Simulation summary

Crystal, Symmetry, Functional, Average frequency weighted by the Ag partial VDOS [1/cm], Average frequency weighted by the Fe partial VDOS [1/cm], Average frequency weighted by the Si partial VDOS [1/cm], Average frequency weighted by the S partial VDOS [1/cm]
Ag₂FeS₄Si, "Pc, monoclinic", r2SCAN, 69, 168, 378, 261